DFT results

Within PBEsol, Co3Y4Zn (Pmm2, no. 25) (+1% biaxial strain in the (010) plane) is found to have a calculated Eg of 0.00 eV.
AlCoLiNb (F-43m, no. 216) (-2.4% uniaxial strain along [110]) was studied in PBEsol, where its calculated Eg equals 0.44 eV.
Within PBEsol, CaPdSn2 (Pnma, no. 62) is found to have a calculated Eg of 0.00 eV.
Within evGW@r2SCAN, CaAg2S2 (P-3m1) (at 5 GPa) is found to have a calculated Eg of 2.22 eV.
Within HLE17, BrCN (Pmmn, no. 59) is found to have a calculated Eg of 5.59 eV.
Within PBEsol, Ga3La3Pd2Rh (P-62m, no. 189) is found to have a calculated Eg of 0.00 eV.
GdGe2MnRu (I-4m2, no. 119) was studied in r²SCAN, where its calculated Eg equals 0.00 eV.
Cu2Bi2SnO4SeS (Cmcm) was studied in PBEsol, where its calculated Eg equals 0.00 eV.
NbRb3Se3Te (Cmc2_1, no. 36) (Cm order with 40% unlike pairs) was studied in r²SCAN, where its calculated Eg equals 1.90 eV.
Within PBEsol, Ca5P8 (C2/m, no. 12) (+2% biaxial strain in the (001) plane) is found to have a calculated Eg of 1.05 eV.
Within optB88-vdW, Cr7V (I4/mmm, no. 139) is found to have a calculated Eg of 0.00 eV.
ClH3LiN (P2_1, no. 4) was studied in DD-RSH-CAM, where its calculated Eg equals 9.02 eV.
AlAsGa2N2 (Imm2, no. 44) was studied in rMS-RPBEl, where its calculated Eg equals 0.00 eV.
AsCrIr5 (P4/mmm, no. 123) was studied in PBEsol, where its calculated Eg equals 0.00 eV.
Within r²SCAN, BiLa2Te (Cmme, no. 67) (-0.75% biaxial strain in the (001) plane) is found to have a calculated Eg of 0.00 eV.
AsGa5InSb5 (P3m1, no. 156) (+1.2% uniaxial strain along [0001]) was studied in HSE06, where its calculated Eg equals 0.52 eV.
ordered Ga0.5Al0.5P0.5As0.5 (Pmm2, no. 25) (-3% biaxial strain in the (001) plane) was studied in HSE06, where its calculated Eg equals 1.59 eV.
CaPb2SSnTe3 (Pm, no. 6) was studied in mTASK, where its calculated Eg equals 1.39 eV.
Pb5Se7SnZn (R3m, no. 160) (-1% uniaxial strain along [0001]) was studied in BEEF-vdW, where its calculated Eg equals 0.59 eV.
Within r²SCAN, CNb3Sn (Cmcm, no. 63) (+2% biaxial strain in the (100) plane) is found to have a calculated Eg of 0.00 eV.
Within PBEsol, WTeO6 (P6/mmm) (+1.2% biaxial strain in the (11-20) plane) is found to have a calculated Eg of 0.00 eV.
Within HSE06, InIr3La2Si4 (P-4m2, no. 115) (at 1.5 GPa) is found to have a calculated Eg of 0.00 eV.
Within HSE06, SrCu4Sn2 (I4/mcm) (+1.2% biaxial strain in the (001) plane) is found to have a calculated Eg of 0.00 eV.
Within MGGAC, MnWC2 (P63/mmc) (on the lattice of MnWN2) is found to have a calculated Eg of 0.00 eV.
As2Ta (C2/m, no. 12) (+3% uniaxial strain along [010]) was studied in AM05, where its calculated Eg equals 0.00 eV.
BiCuFe (P4/nmm, no. 129) (-0.8% uniaxial strain along [001]) was studied in PBEsol, where its calculated Eg equals 0.00 eV.
Fe2Ni4PdPt (P4/mmm, no. 123) was studied in HSE06, where its calculated Eg equals 0.00 eV.
ordered SnSSe0.5Te0.5 (Cm, no. 8) was studied in HSE06, where its calculated Eg equals 0.45 eV.
Cs2NiRh2S4 (Cmme, no. 67) was studied in r2SCAN0, where its calculated Eg equals 1.23 eV.
Within PBEsol+DMFT, B20 MnSi (P213) (+1.5% uniaxial strain along [001], other dimensions held) is found to have a calculated Eg of 0.00 eV. In experiments on unstrained MnSi (P213), the band gap is 0 eV (a metal, no gap).
Within HSE06+D3, MoSe6W2 (P-6m2, no. 187) (at 1 GPa) is found to have a calculated Eg of 1.47 eV.
Within PBEsol+DMFT, Al2FeOTi4 (P-3m1, no. 164) is found to have a calculated Eg of 0.00 eV.